{"compound": "Ba3Si2As4", "space_group": "C2/c", "system": "(001) surface, 6.5 Å film", "method": "HSE06", "mean nearest-neighbor separation [angstrom]": 2.627, "slab thickness d between the centres of the outermost atoms [angstrom]": 3.526, "shortest nearest-neighbor distance [angstrom]": 2.283}
{"compound": "Nb2TaSi2", "space_group": "P4/mbm", "system": "(100) slab, 6.7 Å thick film", "method": "r2SCAN", "mean nearest-neighbor separation [angstrom]": 2.538, "slab thickness d between the centres of the outermost atoms [angstrom]": 5.217, "shortest nearest-neighbor distance [angstrom]": 2.454}